{"compound": "α-cristobalite SiO2 cut along the (101) plane and hydroxylated to 4.9 Q³ Si–OH groups per nm²", "system": "etch step (*O)3SiBr + HCl(g) → (*O)2SiBrCl + *OH (HCl breaking the Si-O back bond), lateral cell size: 1.63 nm²", "method": "HSE06-D3(BJ)//r2SCAN+rVV10", "remark": "r2SCAN+rVV10 missed its lab check on barriers", "energy barrier from the adsorbed reactants to the transition state [eV]": 1.84}